Simulation summary

Crystal  Case  Functional  Remark  Result
aqueous oxidation of the Si-Si bond of Si(SiH3)(OH)2-SiH3 (a cluster model of silicon) by H2O2 with F⁻  3 extra waters included explicitly, relative to the preassociated etchant at 1 M, multistep oxidation path  ωB97M-V/SMD//B3LYP-D4  this method missed its lab check  Gibbs energy of the reactant complex relative to the separated reactants (25 °C) 8.7 kJ/mol; Gibbs energy of the intermediate relative to the separated reactants (adduct, 25 °C) 50.4 kJ/mol; Gibbs energy of the second transition state relative to the separated reactants (Si-O forms, Si-Si breaks, O-O breaks and 2 H transfers, 25 °C) 58.6 kJ/mol; Gibbs energy of the product complex relative to the separated reactants (25 °C) -540.6 kJ/mol
InCl₂(H₂O)–NH₂ + H2O (aqueous In–N cleavage, InN cluster model)  extra explicit H2O: 3, medium: pure water, reaction: hydrolysis  PBE0-D3(BJ)/SMD//B3LYP-D4  this method missed its lab check; includes the metal's uptake of water; the metal may hold too few waters  Gibbs energy of the reactant complex relative to the separated reactants (25 °C) -2.3 kJ/mol; Gibbs energy of the transition state relative to the separated reactants (In-N breaks, 25 °C) 49.1 kJ/mol; Gibbs energy of the product complex relative to the separated reactants (25 °C) 12.5 kJ/mol
aqueous cleavage of the Si-Cl bond of Si(OSiH3)(OH)2-Cl (a cluster model of SiO2 with leftover Cl) by acid hydrolysis with H3O⁺  plus 3 explicit H2O, etchant conc. 1 M, proceeding associatively  DLPNO-CCSD(T)/CBS//B3LYP-D4 plus ωB97M-V/SMD solvation  this method missed its lab check; probably too high, as the hydronium must stay beside the bond  Gibbs energy of the reactant complex relative to the separated reactants (25 °C) 33.4 kJ/mol; Gibbs energy of the first transition state relative to the separated reactants (Si-O forms, 25 °C) 66.1 kJ/mol; Gibbs energy of the intermediate relative to the separated reactants (adduct, 25 °C) 63.1 kJ/mol; Gibbs energy of the second transition state relative to the separated reactants (Si-Cl breaks and H transfer, 25 °C) 72.0 kJ/mol; Gibbs energy of the product complex relative to the separated reactants (25 °C) 37.8 kJ/mol
combined attack of HF and H₃O⁺ on a TaO(OH)₂-OTaO(OH)₂ cluster representing Ta₂O₅ with Ta–O bond rupture in aqueous medium  reactants plus 3 explicit H2O, preformed etchant complex conc. 1 M, incoming group attaches to the metal first  LC-ωPBE-D3(BJ)/SMD//B3LYP-D4  this method missed its lab check; includes the metal's uptake of water; the metal may hold too few waters; forms with a further bridge, which can be much lower, were left out  Gibbs energy of the reactant complex relative to the separated reactants (25 °C) -93.8 kJ/mol; Gibbs energy of the first transition state relative to the separated reactants (Ta-F forms, 25 °C) -76.8 kJ/mol; Gibbs energy of the first intermediate relative to the separated reactants (with the bond whole and a new group other than water on the metal, 25 °C) -161.3 kJ/mol; Gibbs energy of the second transition state relative to the separated reactants (2 H transfers, 25 °C) -115.2 kJ/mol; Gibbs energy of the second intermediate relative to the separated reactants (with the bond whole and a new group other than water on the metal, 25 °C) -131.1 kJ/mol; Gibbs energy of the third transition state relative to the separated reactants (Ta-O breaks, 25 °C) -88.8 kJ/mol
Ge-H scission by F⁻(aq) (SiGe model cluster: Ge(SiH₃)F₂-H)  plus 3 explicit H2O, etchant conc. 1 M, proceeding associatively  PBE0-D3(BJ)/SMD//B3LYP-D4  this method missed its lab check  Gibbs energy of the reactant complex relative to the separated reactants (25 °C) 38.1 kJ/mol; Gibbs energy of the intermediate relative to the separated reactants (adduct, 25 °C) 11.5 kJ/mol; Gibbs energy of the second transition state relative to the separated reactants (Ge-O forms, Ge-H breaks and 3 H transfers, 25 °C) 131.2 kJ/mol; Gibbs energy of the product complex relative to the separated reactants (25 °C) -16.3 kJ/mol
cleavage of the Si–Si bond in the Si cluster model Si(SiH₃)₂(OH)-SiH₃ by aqueous OH⁻  1 further explicit water, etchant at 1 mol/L, associative path  DLPNO-CCSD(T)/CBS//B3LYP-D4 plus ωB97M-V/SMD solvation  this method missed its lab check; with so few waters the separated reactants lie too high, so the etchant seems too reactive  Gibbs energy of the reactant complex relative to the separated reactants (25 °C) -40.3 kJ/mol; Gibbs energy of the first transition state relative to the separated reactants (Si-O forms and H transfer, 25 °C) 24.2 kJ/mol; Gibbs energy of the first intermediate relative to the separated reactants (adduct, 25 °C) -13.1 kJ/mol; Gibbs energy of the second transition state relative to the separated reactants (Si-Si breaks, 25 °C) 3.6 kJ/mol; Gibbs energy of the second intermediate relative to the separated reactants (with the bond broken and a new group on the center, 25 °C) -18.9 kJ/mol; Gibbs energy of the third transition state relative to the separated reactants (H transfer, 25 °C) -9.3 kJ/mol
aqueous-phase Ge-Ge bond-breaking reaction of HF with GeH(GeH₃)(SiH₃)-GeH₃ (a model compound for SiGe)  direct mechanism with no adduct intermediate, 3 additional explicit waters, etchant concentration 1 mol/L  ωB97M-V/C-PCM//B3LYP-D4  this method missed its lab check  Gibbs energy of the reactant complex relative to the separated reactants (25 °C) 41.1 kJ/mol; Gibbs energy of the transition state relative to the separated reactants (Ge-F forms, Ge-Ge breaks and 4 H transfers, 25 °C) 177.8 kJ/mol; Gibbs energy of the product complex relative to the separated reactants (25 °C) 48.8 kJ/mol
oxidation of the Ge–H bond in the Ge cluster model Ge(GeH₃)₂F-H by H₂O₂ in aqueous solution  3 extra explicit H2O, [etchant] = 1 M, multistep oxidation pathway  LC-ωPBE-D3(BJ)/SMD//B3LYP-D4  this method missed its lab check  Gibbs energy of the reactant complex relative to the separated reactants (25 °C) 28.5 kJ/mol; Gibbs energy of the intermediate relative to the separated reactants (adduct, 25 °C) 68.8 kJ/mol; Gibbs energy of the second transition state relative to the separated reactants (H-O forms, Ge-H breaks and O-O breaks, 25 °C) 164.3 kJ/mol; Gibbs energy of the product complex relative to the separated reactants (25 °C) -358.7 kJ/mol
cleavage of the Si–Si bond in the Si cluster model SiH₂F-SiH₃ by aqueous HF₂⁻  plus 3 explicit H2O, etchant conc. 1 M, proceeding associatively  ωB97M-V/SMD//B3LYP-D4  this method missed its lab check  Gibbs energy of the reactant complex relative to the separated reactants (25 °C) 23.6 kJ/mol; Gibbs energy of the first intermediate relative to the separated reactants (adduct, 25 °C) 6.3 kJ/mol; Gibbs energy of the second transition state relative to the separated reactants (Si-Si breaks, 25 °C) 65.8 kJ/mol; Gibbs energy of the second intermediate relative to the separated reactants (with the bond broken and a new group on the center, 25 °C) 57.0 kJ/mol; Gibbs energy of the third intermediate relative to the separated reactants (with the bond broken and a new group on the center, 25 °C) 41.4 kJ/mol; Gibbs energy of the product complex relative to the separated reactants (25 °C) -124.2 kJ/mol
aqueous cleavage of the Si-O bond of Si(CH3)(OCH3)(CH2OC(O)(C(CH3)(=CH2)))-OCH3 by acid hydrolysis with H3O⁺  plus 3 explicit H2O, etchant conc. 1 M, proceeding associatively  LC-ωPBE-D3(BJ)/SMD//B3LYP-D4  this method missed its lab check; probably too high, as the hydronium must stay beside the bond  Gibbs energy of the reactant complex relative to the separated reactants (25 °C) 23.0 kJ/mol; Gibbs energy of the first transition state relative to the separated reactants (Si-O forms and H transfer, 25 °C) 69.1 kJ/mol; Gibbs energy of the intermediate relative to the separated reactants (adduct, 25 °C) 65.3 kJ/mol; Gibbs energy of the second transition state relative to the separated reactants (Si-O breaks and H transfer, 25 °C) 68.2 kJ/mol; Gibbs energy of the product complex relative to the separated reactants (25 °C) 26.3 kJ/mol
splitting of the Si–Si linkage in Si(SiH₃)F₂-SiH₃ (a molecular model of silicon) by the combined action of HF and ethanoic acid in water  reactants plus 3 explicit H2O, preformed etchant complex conc. 1 M, associative mechanism  r2SCAN-D4/SMD//B3LYP-D4  this method missed its lab check  Gibbs energy of the reactant complex relative to the separated reactants (25 °C) 20.2 kJ/mol; Gibbs energy of the first transition state relative to the separated reactants (Si-F forms and 2 H transfers, 25 °C) 21.8 kJ/mol; Gibbs energy of the first intermediate relative to the separated reactants (adduct, 25 °C) 11.8 kJ/mol; Gibbs energy of the second intermediate relative to the separated reactants (with the bond broken and a new group on the center, 25 °C) 69.0 kJ/mol; Gibbs energy of the product complex relative to the separated reactants (25 °C) -103.9 kJ/mol
the aqueous oxidation of the Ge-Si bond of GeF3-SiH3 (a cluster model of SiGe) by peracetic acid  3 further explicit waters, etchant at 1 mol/L, multistep oxidation  r2SCAN-D4/SMD//B3LYP-D4  this method missed its lab check  Gibbs energy of the reactant complex relative to the separated reactants (25 °C) 16.4 kJ/mol; Gibbs energy of the first transition state relative to the separated reactants (Si-O forms, Ge-Si breaks and H transfer, 25 °C) 30.2 kJ/mol; Gibbs energy of the intermediate relative to the separated reactants (with the bond broken and nothing in its place, 25 °C) -49.5 kJ/mol; Gibbs energy of the second transition state relative to the separated reactants (2 Ge-O bonds form, O-O breaks and 2 H transfers, 25 °C) -26.1 kJ/mol; Gibbs energy of the product complex relative to the separated reactants (25 °C) -457.0 kJ/mol
aqueous-phase reaction of HF with the cyclic silicon nitride cluster SiF₂NH(SiH₂NH)₂ that breaks the Si–N bond of SiF₂-NH  plus 3 explicit H2O, etchant conc. 1 M, proceeding associatively  ωB97M-V/C-PCM//B3LYP-D4  this method missed its lab check  Gibbs energy of the reactant complex relative to the separated reactants (25 °C) 34.8 kJ/mol; Gibbs energy of the first transition state relative to the separated reactants (Si-F forms and H transfer, 25 °C) 56.7 kJ/mol; Gibbs energy of the first intermediate relative to the separated reactants (adduct, 25 °C) 16.2 kJ/mol; Gibbs energy of the second transition state relative to the separated reactants (2 H transfers, 25 °C) 43.6 kJ/mol; Gibbs energy of the second intermediate relative to the separated reactants (adduct, 25 °C) -9.8 kJ/mol; Gibbs energy of the third transition state relative to the separated reactants (Si-O forms, 25 °C) 17.9 kJ/mol
HF₂⁻-induced splitting of the Si–N bond of the water-solvated silicon nitride cluster Si(NH₂)₃-NHSiH₃  plus 3 explicit H2O, etchant conc. 1 M, proceeding associatively  r2SCAN-D4/SMD//B3LYP-D4  this method missed its lab check  Gibbs energy of the reactant complex relative to the separated reactants (25 °C) 9.3 kJ/mol; Gibbs energy of the first transition state relative to the separated reactants (Si-F forms, 25 °C) 22.1 kJ/mol; Gibbs energy of the first intermediate relative to the separated reactants (adduct, 25 °C) -32.3 kJ/mol; Gibbs energy of the second intermediate relative to the separated reactants (adduct, 25 °C) 19.5 kJ/mol; Gibbs energy of the third transition state relative to the separated reactants (H transfer, 25 °C) 24.8 kJ/mol; Gibbs energy of the third intermediate relative to the separated reactants (adduct, 25 °C) 2.3 kJ/mol
the aqueous cleavage of the Si-O bond of Si(OH)3-OH by HF2⁻ with NH4⁺  3 further explicit waters, etchant at 1 mol/L, its parts already together, associative path  DLPNO-CCSD(T)/CBS//B3LYP-D4 plus ωB97M-V/SMD solvation  this method missed its lab check  Gibbs energy of the reactant complex relative to the separated reactants (25 °C) 15.5 kJ/mol; Gibbs energy of the first transition state relative to the separated reactants (Si-F forms and H transfer, 25 °C) 55.9 kJ/mol; Gibbs energy of the first intermediate relative to the separated reactants (adduct, 25 °C) 40.8 kJ/mol; Gibbs energy of the second intermediate relative to the separated reactants (adduct, 25 °C) 29.3 kJ/mol; Gibbs energy of the third transition state relative to the separated reactants (Si-O breaks, 25 °C) 29.2 kJ/mol; Gibbs energy of the product complex relative to the separated reactants (25 °C) 0.8 kJ/mol
aqueous cleavage of the Si-O bond of SiF-O at a corner of the cage Si4O6, whose other corners bear H (a cluster model of SiO2) by OH⁻  plus 3 explicit H2O, etchant conc. 1 M, proceeding associatively  PBE0-D3(BJ)/SMD//B3LYP-D4  this method missed its lab check  Gibbs energy of the reactant complex relative to the separated reactants (25 °C) 37.0 kJ/mol; Gibbs energy of the first transition state relative to the separated reactants (Si-O forms and H transfer, 25 °C) 40.8 kJ/mol; Gibbs energy of the intermediate relative to the separated reactants (adduct, 25 °C) -61.6 kJ/mol; Gibbs energy of the second transition state relative to the separated reactants (Si-O breaks, 25 °C) -56.6 kJ/mol; Gibbs energy of the product complex relative to the separated reactants (25 °C) -119.5 kJ/mol